Calculated properties

We ran RPBE//rev-vdW-DF2 on HCl* → Cl* + H* on Al-terminated Al3Ta(110) with 9.3 C/nm² precoverage (1.4 nm² cell) (remark: the surface itself rearranges; an adsorbed state may be short-lived; the layer has a lower arrangement that the search missed; the barrier may be far too high, as the path may not begin at the reactant's lowest pose; the layer rearranges into a higher form than its reference, and a lower one may exist; the search may have missed a lower arrangement of the layer; may include a further rebuilding of the surface) and found that its activation barrier from the adsorbed reactant is 0.51 eV.

We ran RPBE on rescaled r2SCAN geometries on the bound He–vacancy pair, with the vacancy on the Ir site, in tetragonal iridium dioxide (P4_2/mnm) (remark: not checked against measurements) and found that its log10 of the vacancies per host atom needed to trap half of the He (100 °C) is -15.2, its log10 of the vacancies per host atom needed to trap half of the He (400 °C) is -8.5 and its log10 of the vacancies per host atom needed to trap half of the He (800 °C) is -5.4.

When an O vacancy near the interface of an amorphous Al2O3 layer on a WSe2 monolayer (4.3 Å into the amorphous Al2O3 from interface 2, at a site bonded to 3 Al) is calculated with HISS (remark: one site in one model; a metastable level in HSE06; the same calculation in HSE06 missed its lab check), the transition level above valence band of monolayer WSe2 (+1/0) is 1.42 eV.

We ran r2SCAN on HSE06 geometries on Zn on Si's site next to interstitial Ni in diamond cubic Si (Fd-3m) (charge 0, spin 1, about C3v symmetry, nucleus: Si with 4 Si at 2.34 to 2.36 Å, 4.92 Å from the atom with the most spin, mean of 3 alike) (remark: the ground state is unsure) and found that its net spin on the atom (in its Voronoi cell) is 0.025 electrons.

We ran LAK on r2SCAN geometries on an O atom (bonded to 2 In and 2 Ga at 1.91 to 2.38 Å) in amorphous indium gallium zinc oxide with an atomic ratio of In:Ga:Zn = 1:2:1 (defect-free, quenched sample 5) (remark: such values missed their lab check; a learned potential made the glass) and found that its quadrupole coupling C_Q of ¹⁷O is 3.84 MHz.

We ran RPBE//r2SCAN+rVV10 on the reaction O-SnI3* + H2O → O-SnI2(OH)* + HI (co-reactant's ligand exchange; following O-H* + SnI4 → O-SnI3* + HI; the grafted Sn is bonded to one O of the surface) on α-cristobalite SiO2(101) with 4.9 single silanols per nm² (1.63 nm² cell) (remark: r2SCAN+rVV10 missed its lab check on barriers; the saddle may be that of another motion) and found that its activation barrier (from the adsorbed state) is 1.05 eV, its transition-state energy (relative to the separated reactants) is 0.86 eV, its reverse barrier (largest rise from a minimum to a saddle) is 0.20 eV and its overall barrier (largest rise from any state to a later one, desorption included) is 1.05 eV.

We ran HSE06 on r2SCAN+rVV10 geometries on tetragonal HfO2:Sr,W (P42/nmc, 3.12% Sr and 3.12% W relative to all cations) (stress-free, one quasi-random Hf30SrWO64 cell) (remark: not checked against measurements; the tetragonal cell is distorted, and is tetragonal only on average) and found that its calculated band gap (counting any defect levels) is 4.40 eV.

We ran r2SCAN+rVV10 on BF3 adsorbed on the clean AlN(10-10) surface (coverage 1.08 per nm², intact) (remark: at best metastable, as a reacted form is lower in r2SCAN+rVV10; a bond of the surface opens) and found that its net Bader charge on the adsorbate is -0.19 e and its vacuum level shift on adsorption is 0.71 eV.

We ran r2SCAN+rVV10 with PBEsol's Born charges and ε∞ on Ba-substituted rocksalt MgO (4 Ba_Mg per 16-f.u. cell) (one quasi-random cell, stress-free, space group P1, pseudocubic axes a ≤ b ≤ c, single domain at 0 K and fixed strain) (remark: this method missed its lab check; the rock-salt cell is probably only metastable; the rock-salt cell is partly reconstructed; r2SCAN+rVV10 misses the rise in permittivity seen in real (Be,Mg)O films) and found that its static permittivity along a is 14.7.

When Al(CH3CH(CH2)CH3)3 adsorbed on Al/Sc-terminated Al3Sc(111) precovered with 5.4 I per nm² (2.03 nm² cell) is calculated with rev-vdW-DF2, the net Bader charge on the adsorbate is -0.09 e, the work function change on adsorption is 0.30 eV and the highest harmonic wavenumber of the adsorbate is 3004 cm-1.

When V_O near the a-Y2O3/a-SiO2 interface (1.7 Å into the amorphous Y2O3 from interface 1, at a site bonded to 4 Y, Fermi level at the VBM of amorphous Y2O3, against O2 molecules) is calculated with HISS (remark: one site in one model; not converged with the cell's size; a lower structure may be missing; not checked against measurements), the formation energy (charge +2) is -2.76 eV.

When the S–Ga complex (S(Ge)–Ga(Ge)) in diamond-cubic germanium (Fd-3m) (at the measured lattice, charge 0, spin 1/2, about C3v symmetry, nucleus: Ge with 4 Ge at 2.45 to 2.46 Å, 9.78 Å from the atom with the most spin, mean of 3 alike) is calculated with DD-PBE0 on HSE06 geometries (remark: the cell is far too small for this state; sensitive to the k-mesh), the net spin on the atom (in its Voronoi cell) is 0.004 electrons.

When perfect face-centred cubic Cu (pulled normal to (-1-15) at 0 K with the lateral lattice held and no shear, in its smallest cell, which allows no slip) is calculated with DFT-r2SCAN (remark: not checked against measurements), the ideal tensile strength (the highest normal stress) is 24.6 GPa.

We ran r2SCAN ΔSCF on r2SCAN+rVV10 geometries on a C atom (bonded to H and 2 C; C-C 1.38 to 1.39 Å; one of 2 alike) of intact adsorbed pyridine on clean amorphous Al2O3 surface (coverage 0.90 per nm²) (remark: not checked against measurements; one small patch, and a learned potential made the glass; a bond of the surface opens; less sure, as electrons probably drifted into a level that the hole pulls down) and found that its core-level C 1s binding-energy shift (relative to C bonded to H and 2 C in gaseous pyridine, the lower in binding energy of 2 such) is 1.31 eV, its initial-state part of the C 1s shift (relative to C bonded to H and 2 C in gaseous pyridine, the lower in binding energy of 2 such) is 2.17 eV and its final-state (screening) part of the C 1s shift (relative to C bonded to H and 2 C in gaseous pyridine, the lower in binding energy of 2 such) is -0.86 eV.

When Mg on Zn's site next to W on In's site in InGaZnO4 (P2/m) (Ga and Zn ordered in rows, charge +1, spin 1, on the In site with 6 O at a mean 2.19 Å, about C1 symmetry, nucleus: In with 6 O at 2.15 to 2.23 Å, 3.32 Å from the atom with the most spin) is calculated with DFT-HSE06 (remark: sensitive to the k-mesh; the isotropic part lacks core polarization), the isotropic ¹¹⁵In hyperfine coupling a is 239 MHz and the axial ¹¹⁵In hyperfine coupling b (A∥ = a + 2b) is 2.62 MHz.

When lanthanum in place of an tantalum atom in amorphous Ta50N32O18 (mean over sites) is calculated with DFT-r2SCAN (remark: not checked against measurements; a learned potential made the glass; some hops differ from the host atom's; only 2 sites gave a value; sites were chosen for an easy hop of the host's atom), the binding energy to a neighbouring Ta vacancy (positive if they attract) is 1.29 eV and the activation energy of the vacancy hop relative to Ta's own (barrier difference less binding) is -2.43 eV.